Simulation summary

Sr2GeSe2S2 [P2_1/m]
functional: r2SCAN+rVV10
absolute value of the nuclear quadrupole coupling constant of sulfur: 21.7 MHz
highest-frequency S NQR line: 10.8 MHz

Na2Cu2NpSe4 [C2/m]
functional: DFT-r2SCAN
absolute value of the nuclear quadrupole coupling constant of copper: 7.43 MHz
highest-frequency Cu NQR line: 4.18 MHz

TaBa4P4 [P4_2/nmc]
functional: r2SCAN+rVV10
absolute value of the nuclear quadrupole coupling constant of tantalum: 247 MHz
highest-frequency Ta NQR line: 52.9 MHz
electric field gradient V_zz at P: -2.57 ×10²¹ V/m²
asymmetry parameter η of the P EFG tensor: 0.58

MgCrP2O7 [C2]
functional: r2SCAN+U
absolute value of the nuclear quadrupole coupling constant of chromium: 18.7 MHz
highest-frequency Cr NQR line: 9.37 MHz
electric field gradient V_zz at P: 6.13 ×10²¹ V/m²
asymmetry parameter η of the P EFG tensor: 0.18

GdAg6O8Cl [Fm-3m]
functional: DFT-r2SCAN
absolute value of the nuclear quadrupole coupling constant of oxygen: 7.64 MHz
highest-frequency O NQR line: 2.29 MHz

Cu2NaTeCl8 [P-1]
functional: r2SCAN+U+rVV10
absolute value of the nuclear quadrupole coupling constant of copper: 42.7 MHz
highest-frequency Cu NQR line: 22.1 MHz
electric field gradient V_zz at Te: -8.38 ×10²¹ V/m²
asymmetry parameter η of the Te EFG tensor: 0.78

HgSbAs [P3m1]
functional: r2SCAN+rVV10
absolute value of the nuclear quadrupole coupling constant of arsenic: 4.72 MHz
highest-frequency As NQR line: 2.36 MHz

InMg2Cs2Cl7 [I4/mmm]
functional: r2SCAN+rVV10
absolute value of the nuclear quadrupole coupling constant of magnesium: 2.21 MHz
highest-frequency Mg NQR line: 0.664 MHz
electric field gradient V_zz at In: 0.007 ×10²¹ V/m²
asymmetry parameter η of the In EFG tensor: 0.00
absolute value of the nuclear quadrupole coupling constant of indium: 0.137 MHz
highest-frequency In NQR line: 0.023 MHz

La3ZnAl2 [P4/mmm]
functional: DFT-r2SCAN
absolute value of the nuclear quadrupole coupling constant of aluminum: 3.39 MHz
highest-frequency Al NQR line: 1.02 MHz

Mg2NiCuGa4 [Amm2]
functional: DFT-r2SCAN
absolute value of the nuclear quadrupole coupling constant of copper: 6.36 MHz
highest-frequency Cu NQR line: 3.45 MHz

In9Sc2Ca [P4/mmm]
functional: DFT-r2SCAN
absolute value of the nuclear quadrupole coupling constant of scandium: 2.58 MHz
highest-frequency Sc NQR line: 0.553 MHz

SnCr2K2S6 [C2/m]
functional: DFT-r2SCAN
absolute value of the nuclear quadrupole coupling constant of chromium: 1.45 MHz
highest-frequency Cr NQR line: 0.750 MHz
electric field gradient V_zz at Sn: -2.57 ×10²¹ V/m²
asymmetry parameter η of the Sn EFG tensor: 0.70

NiCs2AtO6 [C2/m]
functional: r2SCAN+U
absolute value of the nuclear quadrupole coupling constant of nickel: 16.0 MHz
highest-frequency Ni NQR line: 8.86 MHz
electric field gradient V_zz at At: -19.8 ×10²¹ V/m²
asymmetry parameter η of the At EFG tensor: 0.09

AlNiTi2 [I4/mmm]
functional: DFT-r2SCAN
absolute value of the nuclear quadrupole coupling constant of aluminum: 0.268 MHz
highest-frequency Al NQR line: 0.080 MHz

Ga4Cu4Pd [I4/mmm]
functional: DFT-r2SCAN
absolute value of the nuclear quadrupole coupling constant of copper: 11.3 MHz
highest-frequency Cu NQR line: 6.28 MHz
electric field gradient V_zz at Ga: 1.49 ×10²¹ V/m²
asymmetry parameter η of the Ga EFG tensor: 0.94
absolute value of the nuclear quadrupole coupling constant of gallium: 6.14 MHz
highest-frequency Ga NQR line: 3.50 MHz

Sn3ZnPd4La2 [P-4m2]
functional: DFT-r2SCAN
absolute value of the nuclear quadrupole coupling constant of zinc: 11.9 MHz
highest-frequency Zn NQR line: 3.57 MHz

Zr2SrBaO6 [P4/mmm]
functional: DFT-r2SCAN
absolute value of the nuclear quadrupole coupling constant of strontium: 1.40 MHz
highest-frequency Sr NQR line: 0.233 MHz
electric field gradient V_zz at Zr: -0.06 ×10²¹ V/m²
asymmetry parameter η of the Zr EFG tensor: 0.00
absolute value of the nuclear quadrupole coupling constant of zirconium: 0.257 MHz
highest-frequency Zr NQR line: 0.077 MHz

GaInAu2Se4 [I-4]
functional: r2SCAN+rVV10
absolute value of the nuclear quadrupole coupling constant of gallium: 0.426 MHz
highest-frequency Ga NQR line: 0.213 MHz
electric field gradient V_zz at Se: -11.0 ×10²¹ V/m²
asymmetry parameter η of the Se EFG tensor: 0.83

GdOF [P4/nmm]
functional: DFT-r2SCAN
absolute value of the nuclear quadrupole coupling constant of oxygen: 0.094 MHz
highest-frequency O NQR line: 0.028 MHz
electric field gradient V_zz at F: -0.25 ×10²¹ V/m²
asymmetry parameter η of the F EFG tensor: 0.00

MnCuCaSe3 [P2_1/m]
functional: DFT-r2SCAN
absolute value of the nuclear quadrupole coupling constant of copper: 7.15 MHz
highest-frequency Cu NQR line: 3.97 MHz
electric field gradient V_zz at Mn: 0.61 ×10²¹ V/m²
asymmetry parameter η of the Mn EFG tensor: 0.09
absolute value of the nuclear quadrupole coupling constant of manganese: 4.87 MHz
highest-frequency Mn NQR line: 1.46 MHz

K2Mg[B6O7(OH)6]2·4H2O [P-1]
functional: DFT-r2SCAN
absolute value of the nuclear quadrupole coupling constant of magnesium: 3.48 MHz
highest-frequency Mg NQR line: 1.03 MHz

Ni2SrGe2 [I4/mmm]
functional: DFT-r2SCAN
absolute value of the nuclear quadrupole coupling constant of nickel: 1.62 MHz
highest-frequency Ni NQR line: 0.811 MHz
electric field gradient V_zz at Ge: 9.97 ×10²¹ V/m²
asymmetry parameter η of the Ge EFG tensor: 0.00
absolute value of the nuclear quadrupole coupling constant of germanium: 47.2 MHz
highest-frequency Ge NQR line: 7.87 MHz

KLiFeBr4 [I-4]
functional: r2SCAN+U+rVV10
absolute value of the nuclear quadrupole coupling constant of bromine: 112 MHz
highest-frequency Br NQR line: 56.2 MHz

AlPtNb2 [P4/mmm]
functional: DFT-r2SCAN
absolute value of the nuclear quadrupole coupling constant of aluminum: 7.24 MHz
highest-frequency Al NQR line: 2.17 MHz